Crystal & Case & Functional & As restoring force (t = 152.2 fs) [eV/Å] & As restoring force (t = 206.05 fs) [eV/Å] \\
\hline
(110) face of GaAs with no adsorbed species & recoil ejection of As from the surface, 1.35 nm² slab at 0 K, outermost As with 3 bonds to substrate Ga, launched at 7.916 eV along the outward normal, single run & r2SCAN molecular dynamics & 0.59 & 0.20 \\